DFT results

Crystal & Space group & System & Functional & Result \\
\hline
trigonal Al$_{3}$As$_{2}$Bi & P3m1, trigonal & - & PET-MAD-S 1.6 (machine-learned potential) & heat of formation -0.35 eV per atom \\
hexagonal ordered Hf$_{0.5}$Ti$_{0.5}$B$_{2}$ & P6/mmm, hexagonal & under uniaxial strain of +3.6% in the [0001] direction & WC & average DOS within approximately ±0.2 eV of the Fermi level 0.116 states/eV per atom; energy relative to the unstrained structure 14.52 meV per atom; longitudinal stress in uniaxial tension (+) or compression (−) 14.28 GPa \\
tetragonal SrCaTiSnO$_{6}$ & I$\bar{4}$, tetragonal & -1.5% equibiaxial strain in (100) & GGA-PBE & volume 12.3 A^3/atom \\
tetragonal ordered Sc$_{0.4}$In$_{0.4}$Al$_{0.2}$N & I4mm, tetragonal & +2.4% strain along the [001] axis, no transverse cell relaxation & GGA-PBE & energy relative to the unstrained structure 4.656 meV per atom; longitudinal stress in uniaxial tension (+) or compression (−) 5.306 GPa \\